First-principles data

We ran r²SCAN on GdOs2GeSi (I4mm) and found that its μ_0M is 0.97 T and its spin polarization ratio at the Fermi level is -9 %.

When Ba2CoF6 (P-1) is calculated with r2SCAN+U, the formation energy per atom is -3.59 eV atom⁻¹.

When C6H4BrNO2Pb (C2/c) is calculated with r2SCAN+rVV10, the n-type DOS effective mass is 8.9 mₑ, the effective density of states in the conduction band at 300 K is 6.7e+20 per cm³, the energy of the next conduction band above the lowest one is 0.00 eV, the hole effective mass m_p* is 4.8 mₑ, the density of states effective mass of holes is 6.0 mₑ and the effective density of states in the valence band at 300 K is 3.6e+20 per cm³.

We ran r²SCAN on the 119Sn Mössbauer spectrum of Ca2NiSn8 (P4/mmm) and found that its site-averaged isomer shift δ_IS (CaSnO3 or SnO2 reference) is 2.50 mm/s.

We ran r²SCAN on MgAg5Au4 (P-1) and found that its silver 4d density of states at the Fermi energy per eV per silver atom is 0.040 and its gold 5d density of states at the Fermi energy per eV per gold atom is 0.074.

We ran r2SCAN+rVV10 on Co2TaTe2 (Pnma) and found that its number of electrons in occupied 3d states per Co atom is 7.8, its normalized first moment of the occupied Co 3d projected density of states about E_F is -2.30 eV, its number of electrons in occupied 5d states per Ta atom is 4.1, its normalized first moment of the occupied Ta 5d projected density of states about E_F is -3.06 eV, its number of electrons in occupied 5s states per Te atom is 1.9 and its normalized first moment of the occupied Te 5s projected density of states about E_F is -11.83 eV.

When YScCS (P63mc) is calculated with HSE06, the computed direct band gap is 1.18 eV and the computed band gap with SOC is 0.58 eV.

We ran r²SCAN on La9MgIn2 (P4/mmm) and found that its μ_0M is 0.020 T and its spin polarization ratio at the Fermi level is 11 %.

We ran HSE06 on Ba3WN4 (Pnma) and found that its computed direct band gap is 3.14 eV, its computed band gap with SOC is 3.11 eV and its computed lowest direct bandgap including spin-orbit interaction is 3.14 eV.

We ran r²SCAN on Y2Pd3AuSi4 (P-4m2) and found that its ħω_p (intraband, unscreened) is 5.25 eV, its lowest principal unscreened plasma frequency is 4.28 eV, its lowest bulk plasmon energy is 17.07 eV, its −ε_1/ε_2 at 633 nm is 0.06, its solar energy absorption of an opaque layer is 42 % and its visible light transmittance of a 10 nm film is 34 %.

When PdPt2As (Cmcm) is calculated with r²SCAN, the number of electrons in occupied 4d states per Pd atom is 9.3, the normalized first moment of the occupied Pd 4d projected density of states about E_F is -2.65 eV, the number of electrons in occupied 5d states per Pt atom is 8.9, the normalized first moment of the occupied Pt 5d projected density of states about E_F is -3.51 eV, the number of electrons in occupied 4s states per As atom is 1.6 and the normalized first moment of the occupied As 4s projected density of states about E_F is -12.57 eV.

We ran r²SCAN on the 119Sn Mössbauer spectrum of CaRhSn5 (P4/mmm) and found that its site-averaged isomer shift δ_IS (CaSnO3 or SnO2 reference) is 2.37 mm/s.